bare Cu(111), tricarbonyl(trimethylenemethane)ruthenium adsorbed, 0.88 nm² cell; r2SCAN+rVV10 (remark: a lower, reacted state exists); E_ads of the molecule (negative = bound): -0.74 eV
TiN(100) (clean surface), reaction SiH3(NSi2H6) → SiH2(NSi2H6)* + H* at a full inhibitor layer of butanethiol (bound by BuSH → C4H9S* + ½ H2; 5.6 per nm²), less one molecule per cell,, supercell area 1.78 nm², p_gas = 10 Pa; transition-state theory on rev-vdW-DF2//r2SCAN+rVV10 (remark: not checked against measurements; the reference layer relaxed to a lower form; with estimated vibrations); base-10 logarithm of the reverse rate coefficient in s⁻¹ at 250 °C: 3.4; log10 of the reaction probability at 250 °C: -19.8